DFT results

crystal & symmetry & method & theoretical band-gap energy [eV] \\
\hline
thallium silver indium chloride TlAg$_2$InCl$_6$ & R$\bar{3}$ & DFT (r2SCAN) & 2.82 \\